DFT results

Formula; Space group; System; Method; Integrated spin density summed over all Hf sites [electrons]; Integrated spin density summed over all Nb sites [electrons]; Integrated spin density summed over all O sites [electrons]
monoclinic hafnium oxide; P2₁/c, monoclinic; Nb_Hf, charge -1, spin 1, about C1 symmetry; hybrid DFT (HSE06); 0.09; 1.49; 0.42